{"compound": "barium aluminum niobate", "space_group": "Fm-3m, no. 225", "system": "hydrogen at an interstitial site", "method": "r²SCAN with HSE06 band edges", "remark": "further charges may be stable", "(0/1+) thermodynamic transition level below the conduction band edge [eV]": 0.73}
{"compound": "cristobalite-type boron orthophosphate", "space_group": "I-4, no. 82", "system": "copper at an interstitial site", "method": "r²SCAN with HSE06 band edges", "remark": "further charges may be stable", "(1-/1+) thermodynamic transition level below the conduction band edge [eV]": 3.03}
{"compound": "rhodium(III) fluoride", "space_group": "R-3c, no. 167", "system": "sulfur at the fluorine position", "method": "r²SCAN with HSE06 band edges", "(1-/0) thermodynamic transition level below the conduction band edge [eV]": 0.27}
{"compound": "tungstia", "space_group": "P21/c, no. 14", "system": "cobalt at an interstitial site", "method": "r²SCAN with HSE06 band edges", "remark": "further charges may be stable", "(1-/0) thermodynamic transition level below the conduction band edge [eV]": 0.28}